When Al₆RuNiRh₄ (I4/mmm) is calculated with DFT-LDA, the N(E) within ~0.4 eV of E_F is 0.301 states/eV per atom. When InMg₃Ni₂Rh₂ (Fmmm) is calculated with GGA-PBEsol, the N(E) within ~0.4 eV of E_F is 0.313 states/eV per atom, the G_VRH is 68.45 GPa, the aggregate Young's modulus Y (VRH) is 174.2 GPa, the highest Γ-point phonon frequency of the simulation cell is 344.1 cm^-1, the energy relative to the composition-weighted average of RhNiMg₂ and RhNiIn₂ in their P4/mmm forms is -66.26 meV per atom and the isotropic Poisson ratio (VRH) is 0.272. When Pd₂Pt (P3̄m1) is calculated with DFT-LDA, the N(E) within ~0.4 eV of E_F is 1.672 states/eV per atom. We ran r²SCAN on Ti₂Si (I4/mcm) and found that its N(E) within ~0.4 eV of E_F is 0.562 states/eV per atom. We ran LDA (VWN) on PdHfSi (P6̄m2) and found that its N(E) within ~0.4 eV of E_F is 0.406 states/eV per atom. We ran GGA-PBEsol on Lu2PdPtP2 (Cm) and found that its N(E) within ~0.4 eV of E_F is 0.377 states/eV per atom, its highest Γ-point phonon frequency of the simulation cell is 381.9 cm^-1 and its energy relative to the composition-weighted average of LuPtP and LuPdP in their P6̄m2 forms is -0.006 meV per atom. When AlTi₃C (Pm3̄m) is calculated with DFT-LDA, the N(E) within ~0.4 eV of E_F is 0.633 states/eV per atom. We ran GGA-PBEsol on Pt₅La (Cmmm) and found that its N(E) within ~0.4 eV of E_F is 0.668 states/eV per atom.